Computed values

binary-encounter-Bethe (BEB) theory on Hartree-Fock orbitals with an ωB97M-V threshold predicts that gaseous Mo(CO)4(PF3) (name: tetracarbonyl(trifluorophosphine)molybdenum) (remark: not checked against measurements; Hartree-Fock's electronic state may differ from DFT's) has a total electron ionization cross section at 10 eV of 0.486 Å², a total electron ionization cross section at 12 eV of 1.35 Å², a total electron ionization cross section at 15 eV of 2.52 Å², a total electron ionization cross section at 20 eV of 4.95 Å², a total electron ionization cross section at 30 eV of 10.9 Å² and a total electron ionization cross section at 50 eV of 17.0 Å².